DFT results

CaMn₂Bi₂ (P-3m1), substitutional Ag impurity at the Mn site (Ag_Mn), 1 out of 12 by DFT (r2SCAN) => lattice constant a 4.605 Å, lattice constant c 7.669 Å, mean distance from the doped site to its 7 nearest neighbours 3.020 Å, change in volume per atom -0.083 %
fluorite-type AuIn₂, substitutional Ag impurity at the In site (Ag_In), with 12.5% silver by DFT (PBEsol) => density of states within about 0.4 eV of the Fermi level 0.370 states/eV per atom
GaAl₄PSb₄ (Imm2), (100) surface, 8.5 Å thick by hybrid DFT (HSE06) => theoretical smallest direct gap 1.504 eV
Pd3Ag2Sn (Cmmm) by PET-OMat-S (machine-learned potential) (remark: without LO-TO splitting) => highest zone-center phonon frequency 178 cm⁻¹
MgYSc4 (P4/mmm), La substituting for Y, 1 in 4 by SG4 => density of states within about 0.4 eV of the Fermi level 1.613 states/eV per atom
Ru₂O₅ (C2/m), (001) surface, 9.7 Å thick by r2SCAN+SOC => density of states within about 0.2 eV of the Fermi level 0.616 states/eV per atom
A15 Nb3Pt (Pm-3n) by hybrid DFT (HSE06) (remark: doubtful: it includes the strain energy of another functional's geometry) => formation energy -0.51 eV per atom
A15 Ti₃Ir, substitutional Sb impurity at the Ti site (Sb_Ti), 1 out of 24 by HISS => density of states within about 0.4 eV of the Fermi level 0.630 states/eV per atom
CaMnRhP2 (I-4m2) by DFT (PBEsol) => bulk modulus 119 GPa
Gd2S3-type Sc₂O₃ (Pnma), (100) surface, 5.6 Å thick by mBEEF => ionization potential 7.16 eV
ZrMo₄ (I4/m), (100) surface, 10.7 Å thick by DFT (r2SCAN) => surface energy 2.68 J/m²
Mo₂C (R-3m), (11-20) surface, 5.9 Å thick by DFT (LDA) => work function 4.02 eV [experimental value: Mo2C (phase not stated): work function = 4.74 eV]
Pd₂TeSe₆ (P-31m), (11-20) surface, 13.4 Å thick by DFT (r2SCAN) => surface energy 0.25 J/m²
Hf₂ZrSnS₈ (Pm), two-dimensional (2D) nanosheet, 1L by rev-vdW-DF2 => formation energy -1.32 eV per atom
calcite-type FeBO₃, neutral B-on-Fe antisite defect (B_Fe), 40-atom simulation cell by r2SCAN50 => theoretical widest gap near the Fermi level 8.195 eV, theoretical gap between filled and empty levels 8.195 eV, net spin moment of the cell 5 μB, largest spin moment on one atom 4.453 μB
Hf2NbAl (Cmcm), neutral Hf interstitial, 32-atom cell, from the pure elements by DFT (PBEsol) => formation energy 4.54 eV
MgY₄Ga₃ (P4/mmm), neutral Mg vacancy (V_Mg), 32-atom simulation cell by DFT (PBEsol) => density of states within about 0.4 eV of the Fermi level 0.592 states/eV per atom
Zr₄RuN₂ (Cmcm), substitutional Hf impurity at the Zr site (Hf_Zr) (next to 2 N and 2 Ru), 1 out of 16 by DFT (r2SCAN) => density of states within about 0.4 eV of the Fermi level 0.449 states/eV per atom
Ba₂YPdO₆ (Fm-3m), neutral Pd vacancy (V_Pd), 40-atom supercell, elemental reference states by hybrid DFT (HSE06) (remark: doubtful: it includes the strain energy of another functional's geometry) => formation energy 11.11 eV
VSe₅, two-dimensional (2D) nanosheet by DFT (PBEsol) (remark: doubtful) => density of states within about 0.4 eV of the Fermi level 0.305 states/eV per atom
Nb₃WMo₄ (P4/mmm), substitutional Bi impurity at the W site (Bi_W), 1 out of 4 by DFT (r2SCAN) => substitution energy 2.96 eV
TaNbCN (P3m1), (11-20) surface, 8.9 Å thick by rev-vdW-DF2 (remark: doubtful: it includes the strain energy of another functional's geometry) => surface energy 3.12 J/m²
In₄S₃Se₃ (C2) by hybrid DFT (HSE06) => volume 23.9 Å³ per atom
ilmenite-type ZnSnO₃ (R-3), (10-11) surface, 8.7 Å thick by hybrid DFT (HSE06) => electron affinity 4.92 eV